First-principles data

compound  symmetry  case  functional  remark  result
ordered Hf<sub>0.5</sub>Ti<sub>0.5</sub>Nb<sub>2</sub>  C2/m  (2,2) superlattice  HISS  doubtful: the cells may differ in a second way, such as a distortion that only some of them made, so their differences needn't come from the stated change  average DOS within approximately ±0.4 eV of the Fermi level 0.823 states/eV per atom
Ag2AsPSe2  P21/m  1 + 1 superlattice  GGA-PBEsol  -  formation energy from the elements -0.02 eV per atom
FeCoPt<sub>2</sub>Ni<sub>2</sub>  P-6m2  (1,1) superlattice  GGA-PBEsol  -  formation energy from the elements -0.06 eV per atom
TiWRu6Al4  Pmma  2 + 2 superlattice  r²SCAN  -  average distance between W and its 8 nearest neighbours 2.610 Å
HfTiZnN  P2/c  (2,2) superlattice  PET-OMAD-S (machine-learned potential)  -  G<sub>H</sub> 80.12 GPa; VRH Young's modulus 202.0 GPa; Poisson's ratio (Hill) 0.260; longitudinal sound speed in the polycrystalline material 5.185 km/s; transverse wave speed c<sub>T</sub> in a polycrystalline solid 2.951 km/s; Debye temperature derived from elastic moduli 407.2 K
Co<sub>4</sub>Fe<sub>2</sub>AlGa  P4/mmm  (1,1) superlattice  GGA-PBEsol  -  G<sub>H</sub> 103.9 GPa; VRH Young's modulus 268.1 GPa; Poisson's ratio (Hill) 0.290; longitudinal sound speed in the polycrystalline material 6.524 km/s; transverse wave speed c<sub>T</sub> in a polycrystalline solid 3.547 km/s; Debye temperature derived from elastic moduli 527.1 K
Al<sub>2</sub>S<sub>2</sub>Te  I4<sub>1</sub>md  -  HSE  -  theoretical energy band gap 3.57 eV
CsKCAs<sub>2</sub>  C2/m  (2,2) superlattice  r2SCAN+D3(BJ)  -  theoretical energy band gap 1.50 eV